| formula | space group | system | method | result |
|---|---|---|---|---|
| C28 O1 Y16 | P1 | no spin | r²SCAN | formation energy -0.5 eV per atom |
| Li5 O5 Sb1 | C2/m | gap: HSE06 | the Bethe-Salpeter equation (on r2SCAN's bands, from HSE06's gap) | photon energy of the first bright exciton (counted from HSE06's gap) 4.86 eV |
| S1 Sb1 Sc2 | R-3m | - | r2SCAN+rVV10 | density 4.80 g/cm³; energy above competing phases 69 meV/atom; cohesive energy 5.16 eV/atom; states at Fermi level 0.46 per eV per atom |
| titanium nickel boride Ti₃Ni₂₀B₆ | Fm-3m | - | r²SCAN | magnetic moment 0.0 μB per atom |
| zinc beryllium telluride ZnBe₃Te₄ | P-43m | - | r²SCAN | volume 24 Å³ per atom |
| In1 Sb1 Se3 | Pnma | (001) facet | HSE06, as a correction to r2SCAN+rVV10 | ionisation energy by HSE06 at the most stable face 5.90 eV; electron affinity by HSE06 4.41 eV |
| Ge1 Hf3 Ru3 Sb2 | P-62m | - | r²SCAN | volume 18 Å³ per atom |
| Sc3 Se1 Te1 | P2₁/m | (001) facet | r²SCAN | surface energy 0.7 J/m² |